Q: What does PET-MAD, on a structure that it relaxed and DFT didn't give for the (001) surface of TmRuSi [P4/nmm]?
A: The MLIP adsorption energy E_ads of H at the MLIP-relaxed geometry is -0.36 eV, the E_ads(OH) from MLIP relaxation is -2.01 eV and the MLP-predicted Ead of H minus that of OH on the MLP-relaxed structure is 1.65 eV.

Task: estimate the PET-MAD, on a structure that it relaxed and DFT didn't result for the (112̄1) surface plane of hexagonal PdAgGe [P6̄2m, No. 189].
Answer: MLIP adsorption energy E_ads of H at the MLIP-relaxed geometry -0.18 eV, MLIP adsorption energy E_ads of S at the MLIP-relaxed geometry -0.75 eV and MLIP adsorption energy difference (H minus S) at MLIP-optimized geometries 0.58 eV

Q: What does PET-MAD, on a structure that it relaxed and DFT didn't give for the (001) surface plane of tetragonal Pa₂NiGa₄Sb₂ [I4/mmm, No. 139]?
A: The MLIP adsorption energy E_ads of H at the MLIP-relaxed geometry is 0.21 eV, the E_ads(CO) from MLIP relaxation is -1.34 eV and the MLP-predicted Ead of H minus that of CO on the MLP-relaxed structure is 1.55 eV.

Task: estimate the learned potential, on a structure that it relaxed and DFT didn't result for the (11-20) surface of Cu2ZrSn [P63/mmc].
Answer: MLIP adsorption energy E_ads of H at the MLIP-relaxed geometry -0.67 eV

Task: estimate the learned potential, on a structure that it relaxed and DFT didn't result for the (101̄0) surface plane of hexagonal Ni₂BiSb [P6̄m2, No. 187].
Answer: MLIP adsorption energy E_ads of H at the MLIP-relaxed geometry -0.28 eV, MLIP adsorption energy E_ads of O at the MLIP-relaxed geometry 1.37 eV and MLIP adsorption energy difference (H minus O) at MLIP-optimized geometries -1.65 eV

Task: estimate the learned potential, on a structure that it relaxed and DFT didn't result for the (001) surface of MgCuAs [P4/nmm].
Answer: MLIP adsorption energy E_ads of H at the MLIP-relaxed geometry 0.88 eV, E_ads(CH₃) from MLIP relaxation 1.20 eV and MLP-predicted Ead of H minus that of CH₃ on the MLP-relaxed structure -0.32 eV

Q: What does PET-MAD, on a structure that it relaxed and DFT didn't give for the (101) surface plane of orthorhombic ScNiGe [Pnma, No. 62]?
A: The MLIP adsorption energy E_ads of H at the MLIP-relaxed geometry is -0.97 eV, the MLIP adsorption energy E_ads of C at the MLIP-relaxed geometry is 1.88 eV and the E_ads(CH₃) from MLIP relaxation is -0.24 eV.

Q: What does learned potential, on a structure that it relaxed and DFT didn't give for the (11-20) surface of GdNi3 [R-3m]?
A: The MLIP adsorption energy E_ads of H at the MLIP-relaxed geometry is -0.91 eV, the MLIP adsorption energy E_ads of N at the MLIP-relaxed geometry is -0.84 eV and the MLIP adsorption energy difference (H minus N) at MLIP-optimized geometries is -0.08 eV.